Computed values

Compound	Case	Method	Remark	Result
atomic H adsorbed on Rh(111) precovered with 4.0 CHC per nm²	1.01 nm² cell	rev-vdW-DF2	this method missed its lab check on clean surfaces; the surface itself rearranges	formation energy relative to H2(g) -0.54 eV; adsorption energy difference from the bare surface (positive if weaker) -0.02 eV
interstitial O2 molecule in amorphous In-Ga-Zn oxide (In:Ga:Zn = 1:3:2)	relative to O2 gas with E_F at the conduction band minimum, for a void-adjacent site whose q = 0 configuration is triplet O2 with neither O metal-bound	r2SCAN	a learned potential made the glass; not checked against measurements, and a related check on crystals missed; without dispersion; one site in one model	energy of formation for charge state 0 0.45 eV; energy of formation for charge state -1 -0.08 eV; energy of formation for charge state -2 -0.59 eV
adsorbed CH3C(C)C(CH2)O on Ru(0001)	-	RPBE//rev-vdW-DF2	the same calculation in rev-vdW-DF2 missed its lab check	E_form (ref. CH4(g), H2O(g), H2(g)) 6.00 eV
atomic H on CH-precovered Ir(111) (3.9 CH/nm²)	simulation cell of 1.03 nm² in the surface plane	r²SCAN+rVV10//rev-vdW-DF2	the same calculation in rev-vdW-DF2 missed its lab check on clean surfaces	formation energy relative to H2(g) -0.55 eV; adsorption energy difference from the bare surface (positive if weaker) 0.07 eV
(N2)_i in a-InZnO (In:Zn = 1:2)	next to a cavity, relaxed structure at charge 0: N2 molecule bound to Zn through one N at 2.39 Å, other N not metal-bound, E_F at CBM, vs. N2(g)	HSE06	a learned potential made the glass; not checked against measurements; without dispersion; one site in one model; includes a lasting rearrangement of the glass	energy of formation for charge state 0 1.74 eV
F dopant at the O site of amorphous In-Zn-O with cation ratio In:Zn = 1:3	substituting for O that had Zn neighbors at 1.96, 1.96 and 1.99 Å and one In at 2.18 Å, Fermi energy at the conduction band edge, with respect to ½F2 and ½O2	HSE06 (relaxed in HSE06)	a learned potential made the glass; not checked against measurements; one site in one model; may include the glass's own relaxation	energy of formation for charge state +1 -1.19 eV; energy of formation for charge state -1 1.88 eV
cyclo[CCHCHCHCH] adsorbed on Mo/Si-terminated tetragonal MoSi2(110)	-	rev-vdW-DF2	this method missed its lab check	formation energy referenced to gas-phase CH4 and H2 5.03 eV
adsorbed CH3CH2CH on Al-terminated θ-CuAl2(001)	-	optB88-vdW//rev-vdW-DF2	the same calculation in rev-vdW-DF2 missed its lab check	formation energy referenced to gas-phase CH4 and H2 1.46 eV
H(ads) on Mo(110) predosed with I to 6.2 atoms per nm²	simulation cell of 1.12 nm² in the surface plane	optB88-vdW//rev-vdW-DF2	the same calculation in rev-vdW-DF2 missed its lab check on clean surfaces	formation energy relative to H2(g) -0.55 eV; adsorption energy difference from the bare surface (positive if weaker) 0.12 eV
SiFN(CH3)2(ads) on CoSi2(111) with Si termination	-	optB88-vdW//rev-vdW-DF2	the same calculation in rev-vdW-DF2 missed its lab check	formation energy against CH4(g), NH3(g), SiH4(g), HF(g) and H2(g) -0.87 eV
N dopant at the O site of amorphous In-Ga-O with cation ratio In:Ga = 1:1	on a threefold O site with Ga (1.84, 1.85 Å) and In (2.18 Å) neighbors in the defect-free host, Fermi energy at the conduction band edge, with respect to ½N2 and ½O2	HSE06	a learned potential made the glass; not checked against measurements, and a related check on crystals missed; a single hole may be bound too weakly; one site in one model	energy of formation for charge state 0 4.69 eV
F dopant at the O site of amorphous In-Ga-O with cation ratio In:Ga = 1:5	O site, pre-defect bonds to Ga of 1.87/1.91/1.92 Å, E_F = E_C, vs. ½F2 and ½O2	HSE06 (relaxed in HSE06)	a learned potential made the glass; not checked against measurements; one site in one model; includes a lasting rearrangement of the glass	energy of formation for charge state +1 -0.49 eV; energy of formation for charge state -1 0.97 eV
an O vacancy in amorphous In-Ga-Zn oxide (In:Ga:Zn = 10:1:1)	mean over sites, Fermi level at the conduction band minimum, against ½O2	HSE06 (relaxed in HSE06)	a learned potential made the glass; not checked against measurements	energy of formation for charge state +2 2.25 eV
Hf(N(CH3)2)3 adsorbed on Hf/N-terminated HfN(100)	-	RPBE//rev-vdW-DF2	the same calculation in rev-vdW-DF2 missed its lab check; the program warned about an electronic state	formation energy ΔE_f with respect to solid hafnium and gaseous CH4, NH3 and H2 5.21 eV
V_O near the a-Al2O3/a-InGaZnO4 interface	a-Al2O3 side, 4.2 Å from interface 2, site with 3 Al nearest neighbors, Fermi level at the valence band maximum of a-InGaZnO4, O2 molecule reference	HISS	one site in one model; not converged with the cell's size; a lower structure may be missing; not checked against measurements	formation energy for a defect charge of +2 -3.93 eV
single F-for-O substitution in a low-density model of amorphous InGaZnO4 at 4.75 g/cm³	threefold O site in the pristine host with Ga at 1.83 Å and In at 2.10 and 2.21 Å, E_F = E_C, ½F2 and ½O2 as references	r2SCAN	a learned potential made the glass; not checked against measurements; one site in one model	energy of formation for charge state +1 -0.68 eV
near-interface Si vacancy in SiO2/Si(111)	0.9 Å into the Si from interface 1, at a site bonded to 1 O + 3 Si, Fermi level at the VBM of Si, against Si	r2SCAN	one site in one model; probably a metastable form; not checked against measurements	formation energy for a defect charge of 0 3.27 eV
Cl_O in amorphous In-Ga-Zn-O (In:Ga:Zn = 2:3:1)	on a threefold O site with Ga (1.84, 1.87 Å) and In (2.07 Å) neighbors in the defect-free host, Fermi energy at the conduction band edge, with respect to ½Cl2 and ½O2	HSE06	a learned potential made the glass; not checked against measurements; one site in one model	energy of formation for charge state +1 2.41 eV
atomic H adsorbed on Al/Ni-terminated NiAl(110) precovered with 8.5 CO per nm²	simulation cell of 0.94 nm² in the surface plane	rev-vdW-DF2	this method missed its lab check on clean surfaces	formation energy relative to H2(g) 0.19 eV; adsorption energy difference from the bare surface (positive if weaker) 0.50 eV
CHNH2 adsorbed on W(110)	-	r²SCAN+rVV10//rev-vdW-DF2	the same calculation in rev-vdW-DF2 missed its lab check	E_form (ref. CH4(g), NH3(g), H2(g)) 0.03 eV
Al/Sc-terminated Al3Sc(111) with adsorbed CH3C(CH2)CH2	-	r²SCAN+rVV10//rev-vdW-DF2	the same calculation in rev-vdW-DF2 missed its lab check	formation energy referenced to gas-phase CH4 and H2 3.32 eV
interstitial O in amorphous In-Ga-Zn oxide (In:Ga:Zn = 5:1:3)	at a site where it rests at charge 0 as a peroxide ion, with O bonded to Ga at 2.03 Å, Zn at 2.14 Å, In at 2.37 Å, and O bonded to Zn at 2.13 Å, Zn at 2.21 Å, In at 2.31 Å, Fermi level at the conduction band minimum, against ½O2	HSE06	a learned potential made the glass; not checked against measurements, and a related check on crystals missed; a single hole may be bound too weakly; one site in one model	energy of formation for charge state -1 0.31 eV
adsorbed CH3N(C)CH2 on Ni(111)	-	optB88-vdW//rev-vdW-DF2	the same calculation in rev-vdW-DF2 missed its lab check	E_form (ref. CH4(g), NH3(g), H2(g)) 3.34 eV
an O vacancy holding two H in amorphous In-Ga-Zn oxide (In:Ga:Zn = 3:1:1)	mean over sites, Fermi level at the conduction band minimum, against ½O2 and ½H2	DD-PBE0	a learned potential made the glass; not checked against measurements	energy of formation for charge state +2 2.75 eV; energy of formation for charge state 0 3.76 eV